First-principles data

amorphous In-Zn-O with In:Zn = 1:2, Zn atom (bonded to 5 O; to 4 O without the defect; 2.62 Å from the defect) at interstitial H (charge -1; as a hydroxyl; nearest metals Zn at 2.2 Å, Zn at 2.5 Å, Zn at 2.6 Å, In at 2.8 Å and In at 2.9 Å) by r²SCAN (remark: such values missed their lab check; a learned potential made the glass; it may ionize in a larger cell; metals trap two of the electrons, and in HSE06 such forms are almost never as stable as charge +1) => quadrupole coupling C_Q of ⁶⁷Zn 15.9 MHz, field-gradient asymmetry η 0.76
bond scission of adsorbed AlH(CH₃)₂ that gives AlH(CH₃)* and CH₃* on the Al-terminated (100) surface of NiAl by harmonic transition-state theory on optB88-vdW//rev-vdW-DF2 (remark: the same calculation in rev-vdW-DF2 missed its lab check on barriers; the saddle has no imaginary mode on a rigid slab) => log10 of the forward rate constant in s⁻¹ (200 °C) 12.7, log10 of the forward rate constant in s⁻¹ (300 °C) 12.7, log10 of the forward rate constant in s⁻¹ (400 °C) 12.7, log10 of the backward rate constant in s⁻¹ (300 °C, per site at unit coverages) 5.6, log10 of the reaction probability per collision from the gas (300 °C) 0.0
amorphous Al₂O₃ with 7.2 OH groups/nm², N atom (bonded to 2 C and W, and to Al of the surface) of intact adsorbed W(NtBu)2(NMe2)2, coverage 0.45 × 10¹⁴ cm⁻² by r2SCAN ΔSCF on r2SCAN+rVV10 geometries (remark: its lab check passed, but had no case like this; one small patch, and a learned potential made the glass; the surface is metastable, as it has a lower form; at best metastable, as a reacted form is lower) => core-level N 1s binding energy (from the vacuum level of the adsorbate-free surface, calibrated to one measured line) 403.55 eV
InSb (F-43m) with O on 3.12% of the Sb sites (4.5×10²⁰ cm⁻³), periodic array of neutral dopants, at the undoped r2SCAN+rVV10 lattice, site symmetry -43m by r²SCAN (remark: not checked against measurements) => mean nearest-neighbor distance of O 2.342 Å, displacement of O from the lattice site 0.00 Å, mean nearest-neighbor distance of the replaced atom in the undoped host 2.824 Å
adsorbed Al(C₂H₅)₃ on Me-amd-precovered (2.5 nm⁻²) Al/Sc-terminated Al₃Sc(111), 2.03 nm² cell, Me-amd: N,N'-dimethylacetamidinate by rev-vdW-DF2 (remark: this method missed its lab check on clean surfaces; the layer rearranges into a higher form than its reference, and a lower one may exist; the clean surface's cell may differ in width) => change in adsorption energy from the clean surface (positive if weaker) 0.64 eV
hydroxylated rutile SnO₂(110) with 4.7 terminal OH and 4.7 μ-OH per nm², reaction O-H* + Sn(NEtMe)4 → O-Sn(NEtMe)3* + HNEtMe (first ligand exchange), lateral cell area of 1.29 nm² by rev-vdW-DF2//r2SCAN+rVV10 (remark: not checked against measurements; sensitive to the slab's thickness) => reaction energy (from the separated reactants to the separated products, at the best site found) -1.05 eV
hydroxylated (0001) surface of wurtzite ZnO with 5.6 bridging OH groups per nm², surface O atom (bonded to 2 H and Zn; donating an H bond to Cl, donating an H bond to O; 0.6 Å above the adsorbate-free surface's top heavy atom) beside reacted HCl (split into Cl (on Zn) and H (on O)), coverage 0.92 × 10¹⁴ cm⁻² by PBEsol ΔSCF on r2SCAN+rVV10 geometries (remark: its lab check passed, but had no case like this; the slab has an unscreened polarization field; the slab's own field lowers the top's lines by roughly 0.2 eV against the substrate's; other products may be lower) => core-level O 1s binding energy (from the vacuum level of the adsorbate-free surface, calibrated to one measured line) 536.25 eV, core-level O 1s binding-energy shift (relative to the substrate's own line) 2.72 eV
zinc blende AlN with In on 4.17% of the cation sites and Gd on 4.17% of the cation sites, stress-free, one quasi-random Al44In2Gd2N48 cell by r²SCAN (remark: not checked against measurements) => lattice constant a 4.435 Å
aqueous-phase reaction of OH⁻ with SiF₃-SiH₂SiH₃ (Si cluster model) that breaks the Si-Si bond, 3 additional explicit water molecules, 1 M etchant, associative mechanism by PBE0-D3(BJ)/SMD//B3LYP-D4 (remark: this method missed its lab check) => Gibbs energy barrier at 25 °C (largest rise from the reactants or any minimum reached first) 62.4 kJ/mol, log10 of the Eyring rate per bond in s⁻¹ (25 °C, 1 mol/L of etchant) 1.9
w-AlN, defect pair of Sc incorporated on the Al sublattice and Si incorporated on the Al sublattice, charge 0, spin 1/2, about C1 symmetry, nucleus: N with 4 Al at 1.86 to 1.90 Å, 3.58 Å from the atom with the most spin by r2SCAN on HSE06 geometries (remark: in a test radical the isotropic part was over 25% off the all-electron value) => isotropic ¹⁴N hyperfine coupling a 39.0 MHz, axial ¹⁴N hyperfine coupling b (A∥ = a + 2b) 2.16 MHz
Al(C₂H₅)₃/Al-terminated Al₃Ta(110) with an Cl precoverage of 7.2 nm⁻², lateral cell area: 1.4 nm² by rev-vdW-DF2 (remark: this method missed its lab check on clean surfaces; the surface itself rearranges; the layer rearranges into a lower form than its reference; an adsorbed state may be short-lived; it may split as it lands; may include a further rebuilding of the surface; it binds differently on the clean surface) => change in adsorption energy from the clean surface (positive if weaker) 0.59 eV
zinc-blende GaP (F-43m), Cr migration by the interstitial mechanism, path: the lowest for long-range travel, charge +1 by HSE06 (remark: not checked against measurements) => lowest principal value of the saddle's elastic dipole less the ground state's orientation average (positive if it expands the crystal) -0.2 eV, middle principal value of the saddle's elastic dipole less the ground state's orientation average (positive if it expands the crystal) 4.3 eV, highest principal value of the saddle's elastic dipole less the ground state's orientation average (positive if it expands the crystal) 4.3 eV
bare Cu(111), C atom (bonded to 3 H and Si) of intact adsorbed SiMe(OMe)3, coverage 1.14 per nm² by r2SCAN ΔSCF on r2SCAN+rVV10 geometries (remark: not checked against measurements; the hole is probably overscreened in this small cell) => core-level C 1s binding-energy shift (relative to C bonded to 3 H and Si in gaseous SiMe(OMe)3, after adding the adsorbate-free surface's work function) 0.03 eV, final-state (screening) part of the C 1s shift (relative to C bonded to 3 H and Si in gaseous SiMe(OMe)3, after adding the adsorbate-free surface's work function) -1.53 eV
2-atom antimony nucleus on the clean GaAs(110) surface, unreacted with the surface by PBEsol (remark: the same calculation in r2SCAN+rVV10 missed its lab check) => energy of the heaped or upright form less the flat-lying form 1.06 eV
bare (0001)-oriented β-Si₃N₄ surface, surface N atom (bonded to 2 Si, and to C of the adsorbate; 0.2 Å below the adsorbate-free surface's top heavy atom) beside reacted dicobalt hexacarbonyl tert-butylacetylene (split into C12H9Co2O6 (on N and Si) and H (on N)), coverage 0.67 × 10¹⁴ cm⁻² by r2SCAN+rVV10 (remark: the surface is metastable, as it has a lower form; other products may be lower) => shortest bond length N-Si 1.76 Å, longest bond length N-Si 1.82 Å, bond length N-C (to the adsorbate) 1.36 Å
aqueous reaction H15FSi10 (SMILES F[Si]12[SiH2][SiH]3[SiH2][SiH]([SiH2][SiH]([SiH2]3)[SiH2]1)[SiH2]2) + S(O)2(OH)(OOH) → H15FOSi10 (SMILES F[Si]12O[SiH2][SiH]3[SiH2][SiH]([SiH2][SiH]([SiH2]3)[SiH2]1)[SiH2]2) + H2SO4, pure water as a continuum only, non-dissociated solutes at 1 mol/L by ωB97M-V/SMD//B3LYP-D4 (remark: checked against only a few measurements) => Gibbs energy of reaction at 25 °C -521.7 kJ/mol, electronic energy of reaction -525.7 kJ/mol
Mn_4 cluster adsorbed on Pt(111), putative global minimum, unreacted with the surface by r2SCAN+rVV10 (remark: this method missed its lab check; the program warned about an electronic state) => binding energy per atom against isolated adatoms (positive if bound) -0.10 eV, energy to detach one atom as an isolated adatom -0.21 eV, binding energy per atom against free atoms (positive if bound) 4.17 eV, energy to split into adsorbed clusters of 2 and 2 atoms -0.05 eV
4H-SiC, Ta incorporated on the C sublattice, 4H structure, tantalum shifted off the quasicubic carbon site to an interstitial-like position next to the vacancy, charge state +3 by HSE06 (remark: from a small supercell, whose images affect the defect strongly) => distance from Ta to C (the nearest C among the neighbors of Ta and of its starting site) 2.10 Å, stretching force constant between Ta and C (the nearest C among the neighbors of Ta and of its starting site) 13.5 eV/Å², distance from Ta to C (the 2nd to 3rd nearest C among the neighbors of Ta and of its starting site) 2.12 Å, stretching force constant between Ta and C (the 2nd to 3rd nearest C among the neighbors of Ta and of its starting site) 12.1 eV/Å², distance from Ta to Si (the 2 nearest Si among the neighbors of Ta and of its starting site) 2.33 Å, stretching force constant between Ta and Si (the 2 nearest Si among the neighbors of Ta and of its starting site) 19.1 eV/Å²
the aqueous oxidation of the Si-Si bond of SiH(OH)2-SiH3 (a cluster model of silicon) by H2O2, 3 further explicit waters, etchant at 1 mol/L, a second alternative to the lowest path found, multistep oxidation by ωB97M-V/SMD//B3LYP-D4 (remark: this method missed its lab check) => Gibbs energy barrier at 25 °C (largest rise from the reactants or any minimum reached first) 99.7 kJ/mol
gaseous SiHCl, name: chlorosilylene by binary-encounter-Bethe (BEB) theory on G0W0 levels//ωB97X-D3(BJ) (remark: not checked against measurements) => electron-impact ionization rate coefficient (Maxwellian electrons, kT = 2 eV) 2.9e-16 m³/s, electron-impact ionization rate coefficient (Maxwellian electrons, kT = 3 eV) 2.2e-15 m³/s, electron-impact ionization rate coefficient (Maxwellian electrons, kT = 5 eV) 1.3e-14 m³/s, electron-impact ionization rate coefficient (Maxwellian electrons, kT = 10 eV) 6.2e-14 m³/s
aqueous cleavage of the Si-O bond of Si(OH)-O at a corner of the cube Si8O12, whose other corners bear H (a cluster model of SiO2) by F⁻, 3 additional explicit water molecules, 1 M etchant, associative mechanism by ωB97M-V/SMD//B3LYP-D4 (remark: this method missed its lab check) => electronic energy of the reactant complex relative to the separated reactants -54.3 kJ/mol, electronic energy of the first transition state relative to the separated reactants (Si-F forms) -32.1 kJ/mol, electronic energy of the intermediate relative to the separated reactants (adduct) -58.9 kJ/mol, electronic energy of the second transition state relative to the separated reactants (Si-O breaks) -15.4 kJ/mol
product-side complex in the gas-phase protolytic ligand exchange Nb(CH₃O)₅ + HCl → Nb(CH₃O)₄Cl + CH₃OH, 2S+1 = 1 by ωB97M-V//ωB97X-D3(BJ) (remark: not checked against measurements) => enthalpy at 298 K relative to the separated reactants -98.9 kJ/mol
monoclinic ZrO₂, defect pair of C incorporated on the O sublattice and F incorporated on the O sublattice, charge 0, spin 1/2, on the O site with 4 Zr at a mean 2.21 Å and the O site with 3 Zr at a mean 2.09 Å, about C1 symmetry, nucleus: O with 4 Zr at 2.14 to 2.30 Å, 2.75 Å from the atom with the most spin by DD-PBE0 on HSE06 geometries (remark: this charge is never the stable one) => isotropic ¹⁷O hyperfine coupling a -12.1 MHz, axial ¹⁷O hyperfine coupling b (A∥ = a + 2b) -5.86 MHz, net spin on the atom (in its Voronoi cell) 0.038 electrons
Nb/1H-MoTe₂ monolayer with one upper-face Te monovacancy (one Nb atom, no substrate) by HSE06+rVV10 on r2SCAN+rVV10 geometries (remark: not checked against measurements; the top is a crossing of two electronic states; assumes that the spin changes freely; leaving the opening costs more) => barrier to pass through the sheet from its deepest site 3.58 eV
reaction Ru(Me-amd)2(CO)2* → Ru(CH3NC(CH3)NCH2)(Me-amd)(CO)2* + H* on Ru(10-15) precovered with 5.9 CH3 per nm², 1.69 nm² cell, Me-amd: N,N'-dimethylacetamidinate by harmonic transition-state theory on optB88-vdW//rev-vdW-DF2 (remark: the same calculation in rev-vdW-DF2 missed its lab check on clean surfaces' barriers; the layer rearranges into a higher form than its reference, and a lower one may exist; the search may have missed a lower arrangement of the layer; may be too fast, as any rise to the separated fragments isn't counted) => log10 of the forward rate constant in s⁻¹ (200 °C) 4.2, log10 of the forward rate constant in s⁻¹ (300 °C) 5.9, log10 of the forward rate constant in s⁻¹ (400 °C) 7.1, log10 of the reaction probability per collision from the gas (300 °C, if the layer doesn't block it) -3.4
Al/Mo co-doped tetragonal HfO₂ (P42/nmc) with 6.25% Al and 3.12% Mo on the cation sites, fully relaxed Hf₂₉Al₂MoO₆₄ supercell, one special quasi-random structure by HSE06 (remark: not checked against measurements; the tetragonal cell is distorted, and is tetragonal only on average) => calculated band gap (counting any defect levels) 3.83 eV
amorphous Ga-Zn-O with Ga:Zn = 1:5, O atom (bonded to 4 Zn; 3.87 Å from the defect) at an O vacancy holding two H (charge +2; as one H on metal and a hydroxyl; the missing O was bonded to 4 Zn; nearest metals Zn at 1.9 Å, Zn at 2.0 Å, Zn at 2.4 Å, Zn at 2.7 Å and Zn at 3.5 Å) by r²SCAN (remark: such values missed their lab check; a learned potential made the glass) => quadrupole coupling C_Q of ¹⁷O -2.76 MHz, field-gradient asymmetry η 0.88
clean W(110), surface W atom (bonded to 10 W, and to S of the adsorbate; 0.1 Å above the adsorbate-free surface's top heavy atom; one of 2 alike) beside intact adsorbed H2S, coverage 0.88 × 10¹⁴ cm⁻² by r2SCAN+rVV10 (remark: at best metastable, as a reacted form is lower) => shortest bond length W-W 2.70 Å, longest bond length W-W 3.19 Å, bond length W-S (to the adsorbate) 2.44 Å
film of HfO₂ on SiO₂-covered Si(001), interstitial H (charge -1; 1.4 Å into the amorphous SiO2 from the Si/SiO2 interface at the channel's upper face; nearest its centre are H at 0.0 Å, Si at 1.5 Å and O at 2.4 Å) in a stack by PBEsol on HSE06 geometries (remark: atoms' shifts narrowly missed their lab check; one small model of the interface) => initial-state Si 2p binding-energy shift caused by the defect (one atom 1.5 Å from the defect's centre) -0.54 eV, initial-state O 1s binding-energy shift caused by the defect (one atom 2.4 Å from the defect's centre) -0.34 eV, initial-state O 1s binding-energy shift caused by the defect (one atom 2.5 Å from the defect's centre) -0.37 eV, initial-state Si 2p binding-energy shift caused by the defect (one atom 3.0 Å from the defect's centre, the lower in value of 2 sorts there) -0.43 eV, initial-state Si 2p binding-energy shift caused by the defect (one atom 3.0 Å from the defect's centre, the higher in value of 2 sorts there) -0.28 eV, initial-state O 1s binding-energy shift caused by the defect (one atom 3.2 Å from the defect's centre) 0.01 eV
diamond (C), defect pair of substitutional B and substitutional Mg, charge +1, spin 1, about C3v symmetry, nucleus: C with 4 C at 1.50 to 1.56 Å, 1.5 Å from the atom with the most spin, mean of 6 alike by HSE06 => principal ¹³C hyperfine value (smallest in size) -2.90 MHz, principal ¹³C hyperfine value (middle in size) -6.84 MHz, principal ¹³C hyperfine value (largest in size) -7.77 MHz, core-polarization part of the isotropic ¹³C hyperfine coupling -0.50 MHz
non-crystalline In–Ga–Zn oxide with [In]:[Ga]:[Zn] = 2:3:1, Ga atom (bonded to 4 O; 3.38 Å from the defect) at interstitial H (charge -1; as H on metal; nearest metals Ga at 1.5 Å, Ga at 2.5 Å, Ga at 2.7 Å, In at 2.9 Å and In at 3.2 Å) by LAK on r2SCAN geometries (remark: such values missed their lab check; a learned potential made the glass; usually not the lowest form at this charge) => quadrupole coupling C_Q of ⁷¹Ga 20.5 MHz
intermetallic ScAl (Pm3̄m), vacancy-assisted Au migration, substitutional on the Al site, paired with an Al vacancy, chemical potentials limited by the elemental phases or spontaneous vacancy formation, competing compounds neglected by optB86b-vdW on r2SCAN geometries (remark: the same calculation in r2SCAN missed its lab check; the whole cell distorts, so it may depend on the cell's size; an upper bound; diffusion in real samples may be far faster) => activation energy of diffusion with equilibrium vacancies (Sc-rich) 2.82 eV, activation energy of diffusion with equilibrium vacancies (Al-rich) 3.77 eV